DFT results

## RbGeCl<sub>3</sub> (P2<sub>1</sub>/m, No. 11)
r2SCAN+rVV10 results
remark: has imaginary modes
softest phonon mode frequency (negative if unstable): -17 1/cm
phonon cutoff frequency: 340 1/cm
highest zone-centre LO frequency: 340 1/cm

## YIr3B2 (P6/mmm)
PBEsol + spin-orbit coupling results
TCR at 300 K: 0.36 % per K
ρ(77 K): 10 μΩ-cm
ρ<sub>wire</sub> (8 nm, 300 K, best of three axes): 31 μΩ-cm
current-weighted electron mean free path at 300 K: 3.9 nm
τ<sub>Drude</sub> (300 K): 5.7 fs
electronic thermal conductivity LσT at 300 K (Wiedemann–Franz): 14 W/mK

## Sr<sub>2</sub>H<sub>3</sub>I (P-3m1, No. 164)
r2SCAN meta-GGA results
static k value: 11.2

## Ba<sub>2</sub>AgAs (Fm-3m, No. 225)
r2SCAN+rVV10 results
phonon cutoff frequency: 140 1/cm
highest zone-centre LO frequency: 140 1/cm
mean phonon frequency: 77 1/cm
Debye temp. (from avg. phonon frequency): 148 K
maximum phonon gap: 0 1/cm
ZPVE: 14.4 meV per atom

## Ni2FeGeO6 (P1)
r2SCAN+U and HSE06 results
remark: signs depend on the cell's orientation
piezoelectric strain constant d21: 3.0 pC/N
piezoelectric strain constant d22: -4.0 pC/N
piezoelectric strain constant d23: -0.2 pC/N
piezoelectric strain constant d24: 6.9 pC/N
piezoelectric strain constant d25: -1.4 pC/N
piezoelectric strain constant d26: 0.0 pC/N

## MnAl<sub>2</sub>TiO<sub>6</sub> (R3, No. 146)
r2SCAN+U and HSE06 results
remark: signs depend on the cell's orientation
e<sub>11</sub>: -0.67 C/m²
e<sub>14</sub>: 0.31 C/m²
e<sub>15</sub>: -0.18 C/m²
e<sub>22</sub>: -0.09 C/m²
e<sub>31</sub>: 0.26 C/m²
e<sub>33</sub>: 1.11 C/m²

## CaMg<sub>2</sub>Sb<sub>2</sub> (P-3m1, No. 164)
r2SCAN + spin-orbit coupling results
remark: The undoped crystal's own electrons and holes change the coefficient by 10 μV/K or more up to 10¹⁸ per cm³ at 900 K, and the second set's often at heavier doping and lower temperature too. Those values hang on the gap, and on giving electrons and holes the same relaxation time. r2SCAN usually makes a gap too narrow. HSE06 gives these bands a gap of 1.14 eV
intrinsic carrier density at 600 K: 2.5e+15 cm⁻³
intrinsic carrier density at 900 K: 1.3e+17 cm⁻³

## BaLaAuTe2Se (Cmcm), electrons
HSE06 + spin-orbit coupling results
S at carrier concentration 1e+18 cm⁻³ and T = 600 K: -542 μV/K
S at carrier concentration 1e+19 cm⁻³ and T = 600 K: -347 μV/K
S at carrier concentration 1e+20 cm⁻³ and T = 600 K: -173 μV/K
S at carrier concentration 1e+21 cm⁻³ and T = 600 K: -59 μV/K

## SrLaAsTe (R3m, No. 160)
r2SCAN and r2SCAN+rVV10 results
high-frequency relative permittivity: 8.15
ε<sub>ion</sub>: 8.71
index of refraction: 2.85
Δn: 0.156
R (below E<sub>g</sub>): 0.231
electronic polarizability α<sub>e</sub>: 22.2 Å³ per formula unit

## CdZnS2 (P-4m2), at 600 K
r2SCAN meta-GGA results
lattice contribution to the thermal conductivity along a within one grain of size 100 nm: 3.6 W/mK
b-axis κ<sub>ph</sub> within one 100 nm crystallite: 3.6 W/mK
lattice contribution to the thermal conductivity along c within one grain of size 100 nm: 2.8 W/mK

## Pr2SnS5 (Pbam)
r2SCAN meta-GGA results
remark: without LO-TO splitting
highest phonon wavenumber at q = 0 (without LO–TO splitting): 334 1/cm

## MoB (I41/amd)
r2SCAN meta-GGA results
mean vibrational wavenumber of the Mo sublattice: 221 1/cm
mean vibrational wavenumber of the B sublattice: 566 1/cm

## Ca<sub>5</sub>V<sub>3</sub>O<sub>13</sub> (P6<sub>3</sub>/m, No. 176), evaluated at temperature T = 300 K
r2SCAN meta-GGA results
phonon frequency at which cumulative κ<sub>lat</sub> reaches 50% of the total: 62 1/cm
phonon frequency at which cumulative κ<sub>lat</sub> reaches 90% of the total: 229 1/cm

## Np(IO<sub>3</sub>)<sub>4</sub> (P4<sub>2</sub>/n, No. 86)
r2SCAN+rVV10 results
phonon cutoff frequency: 834 1/cm
highest zone-centre LO frequency: 833 1/cm

## CrPSe<sub>3</sub>S (C2/m, No. 12), evaluated at temperature T = 300 K
r2SCAN+rVV10 results
third- to second-order force ratio F<sub>3</sub>/F<sub>2</sub> in percent at classical thermal displacements: 17
percent of heat-carrying phonon scattering due to four-phonon processes: 9
percentage of κ<sub>lat</sub> carried by phonon coherences: 2

## cubic ZnIn2S4 (Fd-3m)
r2SCAN meta-GGA results
√⟨u²⟩ per Cartesian component for Zn at 298 K: 0.105 Å
√⟨u²⟩ per Cartesian component for In at 298 K: 0.101 Å
√⟨u²⟩ per Cartesian component for S at 298 K: 0.091 Å

## Cu<sub>6</sub>WSiS<sub>8</sub> (P6<sub>3</sub>mc, No. 186)
r2SCAN meta-GGA results
remark: without LO-TO splitting
highest phonon wavenumber at q = 0 (without LO–TO splitting): 512 1/cm

## PtGe<sub>2</sub>Te<sub>2</sub>S<sub>2</sub> (C2/m, No. 12)
r2SCAN+rVV10 results
square root of the a-axis mean-square displacement of Te at 298 K: 0.085 Å
root mean square displacement (RMSD) of Te along the crystallographic b axis at 298 K: 0.076 Å
√⟨u_c²⟩ of Te at 298 K: 0.093 Å
square root of the a-axis mean-square displacement of S at 298 K: 0.128 Å
root mean square displacement (RMSD) of S along the crystallographic b axis at 298 K: 0.088 Å
√⟨u_c²⟩ of S at 298 K: 0.123 Å

## RuIr<sub>3</sub>O<sub>8</sub> (Immm, No. 71)
r2SCAN meta-GGA results
E<sub>f</sub>: -1.02 eV/atom

## ordered Hg<sub>0.25</sub>Zn<sub>0.75</sub>Se (Pmn2<sub>1</sub>, No. 31)
r2SCAN meta-GGA results
Frohlich parameter (hole): 0.94
electron Fröhlich coupling constant: 0.40

## Na<sub>2</sub>MgSi<sub>5</sub>O<sub>12</sub> (P2/c, No. 13)
r2SCAN meta-GGA results
high-frequency relative permittivity: 2.72
ε<sub>ion</sub>: 4.37
index of refraction: 1.65
Δn: 0.013
R (below E<sub>g</sub>): 0.060
electronic polarizability α<sub>e</sub>: 17.7 Å³ per formula unit

## LiHoO<sub>2</sub> (P2<sub>1</sub>/c, No. 14)
r2SCAN meta-GGA results
remark: without LO-TO splitting
highest phonon wavenumber at q = 0 (without LO–TO splitting): 648 1/cm

## hexagonal BaTiS<sub>3</sub> (P6<sub>3</sub>/mmc, No. 194), n-type carriers
r2SCAN + spin-orbit coupling results
remark: The undoped crystal's own electrons and holes change the coefficient by 10 μV/K or more up to 10²⁰ per cm³ at 300 K, up to 10²⁰ at 600 K and up to 10²⁰ at 900 K, and the second set's often at heavier doping and lower temperature too. Those values hang on the overlap, and on giving electrons and holes the same relaxation time. r2SCAN can close a real gap. HSE06 gives these bands a gap of 0.17 eV
(PF/τ)_max (600 K, abs(S) ≥ 100 μV/K): 19 ×10¹⁰ W/(m K² s)

## Zn<sub>2</sub>Sc<sub>2</sub>O<sub>5</sub> (R3m, No. 160)
r2SCAN meta-GGA results
elastic constant C<sub>11</sub>: 259 GPa
elastic constant C<sub>12</sub>: 159 GPa
elastic constant C<sub>13</sub>: 92.8 GPa
elastic constant C<sub>33</sub>: 255 GPa
elastic constant C<sub>44</sub>: 47.4 GPa
elastic constant C<sub>14</sub>: -2.1 GPa